compound & symmetry & functional & result \\
\hline
MoPd$_{3}$ & Pmmn, orthorhombic & r2SCAN & resistivity–mean free path product along the worst axis 31.6 ×10⁻¹⁶ Ω m² \\
ScPtAu$_{2}$ & I4/mmm, tetragonal & r2SCAN & resistivity–mean free path product along the worst axis 16.0 ×10⁻¹⁶ Ω m² \\
ScHf$_{2}$Zr$_{3}$N$_{6}$ & C2/m, monoclinic & r2SCAN & resistivity–mean free path product along the worst axis 12.8 ×10⁻¹⁶ Ω m² \\
La3Ni2Al3 & Cmcm & r2SCAN & resistivity–mean free path product along the worst axis 27.5 ×10⁻¹⁶ Ω m² \\
Nb$_{5}$CuSn$_{3}$ & P6$_{3}$/mcm, hexagonal & r2SCAN & resistivity–mean free path product along the worst axis 32.2 ×10⁻¹⁶ Ω m² \\
MgRh$_{2}$Sn$_{4}$ & R$\bar{3}$m, rhombohedral & r2SCAN & resistivity–mean free path product along the worst axis 36.9 ×10⁻¹⁶ Ω m² \\
CaRh$_{4}$Zn$_{8}$ & I4/mmm, tetragonal & r2SCAN & resistivity–mean free path product along the worst axis 22.8 ×10⁻¹⁶ Ω m² \\
CaIr2Si2 & P4/nmm & r2SCAN & resistivity–mean free path product along the worst axis 50.7 ×10⁻¹⁶ Ω m² \\
Pt$_{3}$AlSi$_{5}$ & C2/c, monoclinic & r2SCAN & resistivity–mean free path product along the worst axis 23.1 ×10⁻¹⁶ Ω m² \\
NiRhPtAl & I$\bar{4}$m2, tetragonal & r2SCAN & resistivity–mean free path product along the worst axis 14.1 ×10⁻¹⁶ Ω m²; spin polarization P of the electric current 70 % \\
NbMo3B4 & Amm2 & r2SCAN & resistivity–mean free path product along the worst axis 11.5 ×10⁻¹⁶ Ω m² \\
ScHf$_{7}$ & Immm, orthorhombic & r2SCAN & resistivity–mean free path product along the worst axis 34.4 ×10⁻¹⁶ Ω m² \\
WRu$_{3}$ & Pmm2, orthorhombic & r2SCAN & resistivity–mean free path product along the worst axis 8.43 ×10⁻¹⁶ Ω m² \\
Mn2RhN & R3m & r2SCAN & resistivity–mean free path product along the worst axis 13.6 ×10⁻¹⁶ Ω m² \\
Mg4CuGa5 & I4 & r2SCAN & resistivity–mean free path product along the worst axis 23.0 ×10⁻¹⁶ Ω m² \\
CaMg$_{10}$Ag$_{2}$ & Fmmm, orthorhombic & r2SCAN & resistivity–mean free path product along the worst axis 13.6 ×10⁻¹⁶ Ω m² \\
PdPtCu6 & P4/mmm & r2SCAN & resistivity–mean free path product along the worst axis 9.22 ×10⁻¹⁶ Ω m² \\
Zr$_{5}$Sn$_{3}$Si & P6$_{3}$/mcm, hexagonal & r2SCAN & resistivity–mean free path product along the worst axis 34.7 ×10⁻¹⁶ Ω m² \\
La$_{4}$PtAg$_{3}$ & Pmm2, orthorhombic & r2SCAN & resistivity–mean free path product along the worst axis 20.9 ×10⁻¹⁶ Ω m² \\
YZn11Al & C2/m & r2SCAN & resistivity–mean free path product along the worst axis 19.1 ×10⁻¹⁶ Ω m² \\
V$_{4}$ZnAlN$_{2}$ & P$\bar{6}$m2, hexagonal & r2SCAN & resistivity–mean free path product along the worst axis 175 ×10⁻¹⁶ Ω m² \\
Mg$_{2}$Fe$_{3}$Sb & R$\bar{3}$m, rhombohedral & r2SCAN & resistivity–mean free path product along the worst axis 20.6 ×10⁻¹⁶ Ω m² \\
MnCo$_{4}$ & I4/m, tetragonal & r2SCAN & resistivity–mean free path product along the worst axis 12.0 ×10⁻¹⁶ Ω m²; spin polarization P of the electric current 63 % \\
Ba$_{2}$Pd$_{3}$PtSn$_{4}$ & P$\bar{4}$m2, tetragonal & r2SCAN & resistivity–mean free path product along the worst axis 45.1 ×10⁻¹⁶ Ω m² \\